First-principles data

| formula | space group | system | theory | bond distance r_Si–C (bond with the largest elongation, ε_tensile = 0%) [Å] | bond distance r_Si–C (bond with the largest elongation, ε_tensile = 1%) [Å] | bond distance r_Si–C (bond with the largest elongation, ε_tensile = 2.5%) [Å] | bond distance r_Si–C (bond with the largest elongation, ε_tensile = 5%) [Å] | bond distance r_Si–C (bond with the largest elongation, ε_tensile = 7.5%) [Å] | bond distance r_Si–C (bond with the largest elongation, ε_tensile = 10%) [Å] |
|---|---|---|---|---|---|---|---|---|---|
| silicon | Fd-3m, No. 227 | ordered C-for-Si substitution (1 per 8 Si sites), cell formula Si7C, SG P-43m, charge 0, tensile axis [111], other σij = 0 | r2SCAN meta-GGA | 2.015 | 2.031 | 2.056 | 2.104 | 2.166 | 2.247 |